First-principles data

## a free-standing (001) film of 8 cation layers cut from α-PbO2-type (Pbcn) GeO2, indexed on a 4.3 × 5.3 × 4.8 Å cell, bare
r²SCAN+rVV10 results
remark: not checked against measurements
tensile (+) or compressive (−) surface stress along the cell's 4.30 Å axis: -0.88 N/m
tension-positive surface stress at right angles to the cell's 4.30 Å side: -5.73 N/m

## amorphous In-Ga-Zn oxide (In:Ga:Zn = 3:2:1), Ga atom (with a share of the trapped electrons; neighbours O at 1.86, 1.89 and 1.92 Å; nearest metal In at 2.62 Å; 2.09 Å from the defect) at an O vacancy holding one H (charge -1; as H on metal; the missing O was bonded to 2 In, 1 Ga and 1 Zn; nearest metals Ga at 2.1 Å, In at 2.1 Å, Zn at 2.5 Å, In at 2.5 Å and In at 3.6 Å)
r²SCAN results
remark: a learned potential made the glass; metals trap two of the electrons, and in HSE06 such forms are almost never as stable as charge +1; includes a lasting rearrangement of the glass
sphere-projected s population difference for the same atom (defective minus defect-free): 0.08

## NH2 adsorbed on bare GaP(110), coverage 0.80 per nm², intact
HSE06-D3//r²SCAN+rVV10 results
remark: the same calculation in r2SCAN+rVV10 missed its lab check
E_ads (negative for stable adsorption): -1.70 eV

## (101)-oriented alpha-cristobalite SiO2 with 4.9 Q3 Si-OH surface sites per nm², gain peak (mostly the antisymmetric C-H stretch of CH3 bonded to N; the higher in wavenumber of 2 such) in the infrared difference spectrum (after less before, reacting groups only, field normal to the surface, 20 cm-1 line width) of the step B-O-H* + Hf(NMe2)4 → B-O-Hf(NMe2)3* + HNMe2 (earlier: BCl3 binds at O-H and loses Cl as HCl, then H2O replaces the grafted group's Cl with OH, releasing HCl (twice)), 1.6 nm² per periodic cell
r²SCAN+rVV10 results
remark: such values missed their lab check in r2SCAN+rVV10; the product may have lower forms
harmonic vibrational frequency: 3048 cm⁻¹

## theta-Al2O3, Hf_Al–H_i complex, charge 0, Cs symmetry, local vibrational mode: the highest of 3
r²SCAN results
harmonic frequency: 1697 cm⁻¹
harmonic vibrational frequency (100-site supercell, single k-point): 1721 cm⁻¹
harmonic wavenumber with deuterium substituted for the hydrogen atom of the defect: 1225 cm⁻¹

## monoclinic ZrO2, N_O–Y_Zr complex, charge +1, spin 1/2, on the O site with 3 Zr at a mean 2.09 Å, about C1 symmetry, nucleus: O with 3 Zr at 2.07 to 2.12 Å, 2.71 Å from the atom with the most spin
PBEsol on HSE06 geometries results
isotropic ¹⁷O hyperfine constant A_iso: -8.38 MHz
anisotropic ¹⁷O hyperfine coupling constant b (A∥ = a + 2b): -5.91 MHz
oxygen-17 quadrupole coupling constant (QCC): -0.84 MHz
N↑ − N↓ in the atom's Voronoi cell: 0.037 electrons

## amorphous indium-zinc oxide (2:1 In:Zn), In atom (bonded to 5 O; to 4 O without the defect; 3.74 Å from the defect) at an O vacancy with one H 3.3 Å away (charge -1; as H on metal; the missing O was bonded to 3 In and 1 Zn; the metals nearest to the vacant site are In at 1.8 Å, In at 1.9 Å, In at 2.0 Å, In at 3.4 Å and In at 3.5 Å)
r²SCAN results
remark: such values missed their lab check, which had only other elements; a learned potential made the glass; metals trap two of the electrons, and in HSE06 such forms are almost never as stable as charge +1
quadrupole coupling constant C_Q of ¹¹⁵In: 251 MHz
asymmetry parameter η of the electric field gradient tensor: 0.36

## Aurivillius-phase SrBi2Ta2O9 (Cmc2_1), Gd_Bi
r²SCAN results
remark: this charge state isn't settled
closest gadolinium–oxygen distance, charge state +4: 2.25 Å
Gd displacement from the ideal lattice site, charge state +4: 0.96 Å
closest gadolinium–oxygen distance, charge state 0: 2.24 Å
Gd displacement from the ideal lattice site, charge state 0: 0.03 Å

## C-type (bixbyite) Y2O3(111) without adsorbates, Cl atom (bonded to 3 Y of the surface) of reacted SiMe3Cl (split into C3H9Si (on O and Y) and Cl (on Y)), adsorbate coverage of 0.52 per nm²
HSE06 ΔSCF on r²SCAN+rVV10 geometries results
remark: its lab check passed, but had no case like this; other products may be lower
binding energy Eb of the chlorine 2p3/2 level with respect to the vacuum level of the surface without adsorbates (calibrated to one measured line): 203.19 eV

## zinc-blende InP (F-43m), Ga_P, charge +3, spin 1/2, about Cs symmetry, nucleus: In with 3 P at 2.51 to 2.56 Å and 1 Ga at 2.78 Å, 2.78 Å from the atom with the most spin, mean of 2 alike
DD-PBE0 on HSE06 geometries results
remark: this charge is never the stable one
N↑ − N↓ in the atom's Voronoi cell: 0.130 electrons

## a shorted capacitor of tetragonal (P4mm) PbZr0.5Ti0.5O3 (001) between SrO-ended SrVO3(001) electrodes, 17 cation planes thick, ending in (Zr,Ti)O2, ordered alloy, cubic perovskite SrVO3 strained to fit the film, abrupt single-domain model, at the interface that the polarization points toward
r²SCAN+rVV10 results
remark: not checked against measurements
number of contacts from film Ti to electrode O, normalized by interface area: 3.1 per nm²
minimum Ti(film)–O(electrode) interatomic distance d_min: 1.80 Å
mean contact distance d(Ti_film–O_electrode): 1.80 Å
number of contacts from film Zr to electrode O, normalized by interface area: 3.1 per nm²
minimum Zr(film)–O(electrode) interatomic distance d_min: 1.97 Å
mean contact distance d(Zr_film–O_electrode): 1.97 Å

## ZB GaAs, Ir_Ga, defect charge +1, spin moment 1 μB, 1×10²⁰ defects per cm³, phonon-electron scattering not included
PBEsol (partly with r²SCAN force constants) + T-matrix and Boltzmann transport results
remark: the same calculation in r2SCAN missed its lab check on dopants that give free carriers; the defect's scattering is probably a little low; leaves out scattering by the defect's spin or reorientation; rough, as its electronic state depends on the k-points
mode-averaged phonon-defect scattering rate at ν = 0.5 THz: 0.65 ns⁻¹
mode-averaged phonon-defect scattering rate at ν = 1 THz: 40 ns⁻¹
mode-averaged phonon-defect scattering rate at ν = 1.5 THz: 110 ns⁻¹
mode-averaged phonon-defect scattering rate at ν = 2 THz: 65 ns⁻¹
mode-averaged phonon-defect scattering rate at ν = 3 THz: 53 ns⁻¹
mode-averaged phonon-defect scattering rate at ν = 4 THz: 52 ns⁻¹

## Si(OSiH3)(OH)2–OSiH3 + H2O (aqueous Si–O cleavage, SiO2 cluster model), extra explicit H2O: 4, medium: pure water, mechanism: associative
ωB97M-V/SMD//B3LYP-D4 results
remark: this method missed its lab check
Gibbs free energy of the fourth transition state (Si-O bond cleavage) relative to the separated reactants at 25 °C: 70.9 kJ mol⁻¹
ΔGPC relative to isolated reactants (T = 25 °C): 31.3 kJ mol⁻¹

## AuAl2 (Fm-3m), suspended (100)-oriented film, 0.5 nm in thickness,, conduction along [011] at 300 K, 3 layers of atoms, each face ending in aluminum
PBEsol on rescaled r²SCAN geometries results
remark: not checked against measurements
ballistic conductance per unit width for a Fermi level shift of -0.2 eV: 5.75 G₀/nm
ballistic conductance per unit width for a Fermi level shift of -0.1 eV: 6.35 G₀/nm
ballistic conductance per unit width for a Fermi level shift of +0.1 eV: 7.40 G₀/nm
ballistic conductance per unit width for a Fermi level shift of +0.2 eV: 7.12 G₀/nm

## fluorinated wurtzite ZnO(10-10), with 11.9 F per nm², band of the antisymmetric Zn-O stretch of O bonded to four Zn (8 modes per cell), 1.3 nm² per periodic cell
GGA-PBEsol results
remark: such values missed their lab check in r2SCAN+rVV10
intensity-weighted average harmonic wavenumber: 504 cm⁻¹

## amorphous indium gallium zinc oxide with an atomic ratio of In:Ga:Zn = 2:3:1, O atom (bonded to 1 In and 2 Ga; 3.75 Å from the defect) at an O vacancy holding two H (charge +2; as one H on metal and a hydroxyl; the missing O was bonded to 2 In and 1 Ga; nearest metals Ga at 1.8 Å, In at 2.1 Å, In at 2.5 Å, Ga at 2.9 Å and Zn at 3.1 Å)
LAK on r²SCAN geometries results
remark: such values missed their lab check; a learned potential made the glass
¹⁷O NMR quadrupolar coupling parameter C_Q: 4.17 MHz

## 4H-SiC (P63mc), vanadium (V, which isn't a vacancy) on Si's site next to interstitial H, on the quasi-cubic site of Si, net spin 1 μB at charge -1 and 2 μB at charge -2
DD-r²SCAN results
(-/2-) thermodynamic transition level above the valence band edge: 2.57 eV
(-/2-) thermodynamic transition level below the conduction band edge: 0.94 eV

## P diffusion along the coincidence-site-lattice interface between Cu(111) and Ta-terminated WC-structured TaN(0001), 4:3 coincidence cell, rotation angle 30°, TaN strained by -0.6% and -0.6%
GGA-PBEsol results
remark: the same calculation in r2SCAN missed its lab check; an idealized interface
activation energy Q for diffusion parallel to [-101], incl. any defect formation: 0.95 eV
activation energy Q for diffusion parallel to [1-21], incl. any defect formation: 0.95 eV

## GeS2 (amorphous), reaction S-S + HBr → S-Br + H-S of one molecule with one S-S bond, mean of representative bonds, n = 3
PBE0-D3(BJ) on r²SCAN+rVV10 geometries results
remark: the same calculation in r2SCAN+rVV10 missed its lab check on reaction energies; a learned potential made the glass; many such bonds gave no path
reaction energy ΔE referenced to the isolated molecule and the bare glass, negative if favorable: 0.35 eV

## gas-phase proton-transfer reaction TiBr4 + CH3SH → Ti(CH3S)Br3 + HBr
ωB97X-D3(BJ) results
reaction entropy change ΔS at 298 K and a pressure of 1 bar: 3.3 J/(mol K)
zero-point vibrational energy contribution to the heat of reaction: -5.3 kJ mol⁻¹

## Al(CH3)3I adsorbed on Al/Cu-terminated θ-CuAl2(101)
optB88-vdW//rev-vdW-DF2 results
remark: the same calculation in rev-vdW-DF2 missed its lab check
E_f (vs. Al(s), CH4(g), HI(g), H2(g)): -0.53 eV

## gaseous PH(OMe), name: hydrido(methoxo)phosphorus
G0W0@ωB97X-D3(BJ)//ωB97X-D3(BJ) results
remark: not checked against measurements
binding energy of occupied level 7 counted down from the HOMO, degenerate levels counted once: 15.2 eV
binding energy of occupied level 8 counted down from the HOMO, degenerate levels counted once: 15.5 eV
binding energy of occupied level 9 counted down from the HOMO, degenerate levels counted once: 16.3 eV
binding energy of occupied level 10 counted down from the HOMO, degenerate levels counted once: 16.5 eV
binding energy of occupied level 11 counted down from the HOMO, degenerate levels counted once: 19.3 eV
binding energy of occupied level 12 counted down from the HOMO, degenerate levels counted once: 19.9 eV

## p(2×2) asymmetric-dimer phase of bare Ge(100), band of the symmetric Hf-N stretch of N bonded to two C and Hf (mixed with the rock of CH3 bonded to N; symmetric N-C stretch of CH3 bonded to N; one mode per cell) at the reacting site after the step Hf(NMe2)4 → Hf(NMe2)3* + NMe2*, 1.3 nm² per periodic cell
rev-vdW-DF2 results
remark: the product may have lower forms
harmonic vibrational frequency: 534 cm⁻¹

## elementary step CH3CH2CH2CH3* → CH3CH2CH2CH2* + H* at the Al/Ru-terminated (110) surface of RuAl
RPBE//rev-vdW-DF2 results
transition-state energy relative to the gas-phase reactant: 0.99 eV